Computed values

crystal; symmetry; system; theory; result
VMnGa; I4mm, No. 107; neutral vanadium-site vacancy, cell size N_atoms = 27; mBEEF; density of states within about 0.4 eV of the Fermi energy 0.677 states/eV per atom
TiNb5Mo4Co2; I4mm, No. 107; -; r2SCAN+rVV10; "density of states within about 0.4 eV of the Fermi energy 0.822 states/eV per atom; formation energy referenced to the P4/mmm phases of Ti3Mo2Co and Nb3Mo2Co -13.92 meV atom⁻¹"
VAgGa; P4/nmm, No. 129; Ti at the vanadium position, sublattice concentration 1/8; GGA-PBEsol; density of states within about 0.4 eV of the Fermi energy 0.511 states/eV per atom
Mg2ZrRh; C2/m, No. 12; -; vdW-DF-cx; density of states within about 0.4 eV of the Fermi energy 0.599 states/eV per atom
Sc4RuAg; P4/mmm, No. 123; Os at the Ru position, sublattice concentration 1/4; r²SCAN; density of states within about 0.4 eV of the Fermi energy 1.077 states/eV per atom
Ti6Ga2C; Fm-3m, No. 225; Zn at the Ga position, sublattice concentration 1/8; GGA-PBEsol; "density of states within about 0.4 eV of the Fermi energy 1.073 states/eV per atom; total magnetic moment per cell 8.55 Bohr magnetons; maximum local spin moment 0.202 Bohr magnetons"
Pt2AgGa; P4/mmm; Ge substituting for Ga, 1 in 8; GGA-PBEsol; density of states within about 0.4 eV of the Fermi energy 0.260 states/eV per atom
FePt3Ni12; I4/mmm; -; GGA-PBEsol; "density of states within about 0.4 eV of the Fermi energy 1.340 states/eV per atom; spin polarisation in the vicinity of the Fermi level -49.82 %; maximum local spin moment 2.944 Bohr magnetons"
HfNb11Mn8Ru4; I4/mmm; -; r²SCAN; density of states within about 0.4 eV of the Fermi energy 0.538 states/eV per atom
Nb3TaCo4Si4; Pmm2, No. 25; -; HSE; "density of states within about 0.4 eV of the Fermi energy 0.289 states/eV per atom; spin polarisation in the vicinity of the Fermi level 5.79 %; maximum local spin moment 2.112 Bohr magnetons"
Zr3CN2; P-6m2, No. 187; Si at the C position, sublattice concentration 1/6; HSE; density of states within about 0.4 eV of the Fermi energy 0.214 states/eV per atom
LaPt4Zn; F-43m, No. 216; neutral La-site vacancy, cell size N_atoms = 24; GAM; density of states within about 0.4 eV of the Fermi energy 0.652 states/eV per atom